Computed values

At the HSE06 level, F on O's site next to P on Si's site in HfSiO4 (I41/amd) (charge -1, spin 1/2, about C1 symmetry, nucleus: F with 2 Hf at 2.06 to 2.21 Å and 1 O at 2.36 Å, part of the defect, 2.65 Å from the atom with the most spin) (remark: this charge is never the stable one; in a test radical the isotropic part was over 25% off the all-electron value) shows an isotropic ¹⁹F hyperfine coupling a of 185 MHz and an axial ¹⁹F hyperfine coupling b (A∥ = a + 2b) of 18.4 MHz.